Simulation summary

crystal; symmetry; system; method; Cl height above the topmost atom of the film [Å]; d_min(Cl_ads–Si) [Å]; d_min(Cl_ads–Mo) [Å]
MoSi2; I4/mmm; free-standing 1.19 nm thick (101) film, 12 atomic layers, both faces Si-terminated and cut 0.99 Å above the next Mo layer, with 7.4 Cl atoms/nm² adsorbed in an ordered layer on the top face; r2SCAN; 1.60; 2.13; 2.63